Calculated properties

formula	symmetry	case	method	remark	result
tetragonal AlNNiSc	P4/nmm	-	PBEsol	-	density of states within about 0.2 eV of the Fermi energy 0.442 states/eV per atom
triclinic HgIn₂Te₂	P1̄	-	LDA	-	density of states within about 0.4 eV of the Fermi energy 0.356 states/eV per atom
double perovskite InO₆ReSr₂	-	-	PBEsol	-	lowest optical-branch frequency at the BZ center (negative for an imaginary mode) 83.36 1/cm
Co4Pd	R-3m	(10-11) surface, 4.4 Å film	PBEsol	-	surface energy 2.51 J/m²
orthorhombic Ir₃LaMg₃Y₂	Amm2	(0 1 0)-oriented surface, 6.3 Å film	HSE06	-	density of states within about 0.2 eV of the Fermi energy 0.418 states/eV per atom
hexagonal HfN₃NbZr	P6̄m2	Vac_Zr× center, 48-atom cell, from the pure elements	HSE06	doubtful: it includes the strain energy of another functional's geometry	formation energy E_f 3.57 eV
YClBr2	C2/m	Te substituting for Br, 1 in 16	RS-DDH	doubtful	calculated maximum gap around the Fermi energy 3.143 eV
monoclinic I₃InSn	C2/m	(1 1 0)-oriented surface, 8.6 Å film	HSE06	-	calculated energy gap 2.72 eV